According to r²SCAN, the neutral In vacancy in SrLaAuIn (space group No. 216) (32-atom cell) has a DOS near EF (about ±0.4 eV) of 0.601 states/eV per atom.
According to optPBE-vdW, Ba3MnN3 (0001) (space group No. 176) (13.6 Å film) (remark: doubtful: it includes the strain energy of another functional's geometry) has an E_surf of 0.56 J/m^2.
At the r²SCAN level, MgGa (11-20) (space group No. 187) (6.3 Å film) shows an E_surf of 0.66 J/m^2.
At the r²SCAN+D3(BJ) level, ordered AuAsSe0.5S0.5 (space group No. 7) shows a formation energy from the elements of -0.12 eV/atom.